silicon vacancy close to the Si(001)/Si4O5N2 interface, 2.1 Å into the Si from interface 1, at a site bonded to 4 Si / HSE06 (remark: one site in one model) / total spin magnetisation in charge state +1: 1 Bohr magnetons / minimum silicon–silicon separation across the vacancy in the +1 charge state: 2.51 Å / Hirshfeld spin moment of the Si atom carrying the most spin, charge state +1: 0.50 Bohr magnetons
an O vacancy with added F near the interface of SiO2 on Si(001) (model 2), 0.8 Å into the Si from interface 1 / HSE06 (remark: one site in one model) / total spin magnetisation in charge state -1: 0.00 Bohr magnetons / shortest bond distance from the F atom, to a neighbouring Si, charge state -1: 1.639 Å / net atomic charge on the F atom from IAO population analysis, charge state -1: -0.57 e
vacancy on an O site near the interface of SiO2 with polar-face 4H-SiC (structure model 3), 3.2 Å into the amorphous SiO2 from interface 1, the Si face, (0001), of 4H-SiC against SiO2, at a site bonded to 2 Si / HSE06 (remark: one site in one model) / total spin magnetisation in charge state 0: 0.00 Bohr magnetons / minimum silicon–silicon separation across the vacancy in the 0 charge state: 2.49 Å
O_i in the interfacial region of Al2O3 on Ge(001), 0.1 Å into the amorphous Al2O3 from interface 2, the lower (001) face of Ge against Al2O3, bonded to 1 Al + 2 Ge at charge 0, bonded to 2 Ge at charge -2 / HSE06 (remark: one site in one model; the defect moves or rebonds away from this site) / total spin magnetisation in charge state 0: 0.00 Bohr magnetons / shortest bond distance from the O atom, to a neighbouring Ge, charge state 0: 1.814 Å / net atomic charge on the O atom from IAO population analysis, charge state 0: -0.78 e